{"formula": "a shorted capacitor of tetragonal (P4mm) PbTiO3 (001) on SrO-ended SrRuO3(001) and under SrO-ended SrVO3(001)", "case": "17 cation planes thick, ending in TiO2, cubic perovskite SrRuO3 and cubic perovskite SrVO3 strained to fit the film, abrupt single-domain model, polarized away from the top interface, reached by spontaneous reversal from the opposite polarity, planes counted from the interface that the polarization points away from", "xc": "r²SCAN+rVV10", "remark": "not checked against measurements", "PDOS of cation plane 13 at the Fermi level [per eV per cation]": 0.0079, "PDOS of cation plane 14 at the Fermi level [per eV per cation]": 0.0011, "PDOS of cation plane 15 at the Fermi level [per eV per cation]": 0.16, "PDOS of cation plane 16 at the Fermi level [per eV per cation]": 0.0033, "PDOS of cation plane 17 at the Fermi level [per eV per cation]": 0.16}
{"formula": "polar tetragonal (P4mm) PbTiO₃(001) slab between the (001) faces of two short-circuited copper electrodes", "case": "16 cation planes, TiO₂/PbO terminated (bottom/top), fcc Cu electrodes strained to the film, abrupt monodomain model, P pointing toward the top interface, planes counted from the interface P points away from", "xc": "r²SCAN+rVV10", "remark": "not checked against measurements; the electrode is strained by up to 8.7%", "PDOS of cation plane 13 at the Fermi level [per eV per cation]": 0.0018, "PDOS of cation plane 14 at the Fermi level [per eV per cation]": 0.0056, "PDOS of cation plane 15 at the Fermi level [per eV per cation]": 0.033, "PDOS of cation plane 16 at the Fermi level [per eV per cation]": 0.19}
{"formula": "metal–ferroelectric–metal stack (P4mm PbZr₀.₅Ti₀.₅O₃ (001) film, TiN (001) electrodes, short-circuited)", "case": "17 cation planes thick, ending in (Zr,Ti)O2, ordered alloy, rock-salt TiN strained to fit the film, abrupt single-domain model, planes counted from the interface that the polarization points away from", "xc": "r²SCAN+rVV10", "remark": "not checked against measurements; the electrode is strained by up to 5.5%", "PDOS of cation plane 13 at the Fermi level [per eV per cation]": 0.39, "PDOS of cation plane 14 at the Fermi level [per eV per cation]": 0.026, "PDOS of cation plane 15 at the Fermi level [per eV per cation]": 0.65, "PDOS of cation plane 16 at the Fermi level [per eV per cation]": 0.024, "PDOS of cation plane 17 at the Fermi level [per eV per cation]": 0.11}